MS1 predicts that the CoAu$_{2}$CuSn$_{4}$(11$\bar{2}$0) surface [P3m1] (slab thickness = 10.3 Å) (remark: doubtful: it includes the strain energy of another functional's geometry) has a surface energy of 1.00 J/m2.
r²SCAN+SOC predicts that Ru$_{2}$AgCu$_{3}$ [Amm2] has a formation enthalpy of 0.46 eV/atom.
DFT (PBEsol) gives a chlorine-on-oxygen substitution (Cl$_\text{O}$) (next to 1 Cr and 2 Sc) in Sc$_{2}$IrCrO$_{8}$ [Cmmm] (6.25% Cl substitution) a density of states within about 0.4 eV of the Fermi energy of 0.432 states/eV per atom, a spin polarization around the Fermi energy of 1.56 %, a total magnetization of the cell of 4.925 μ_B and a highest spin magnetic moment among all atomic sites of 1.199 μ_B.
PBEsol+D3(BJ) predicts that the (110) surface of AgCuAl3 [I4mm] (7.9 Å film) has a WF of 4.41 eV.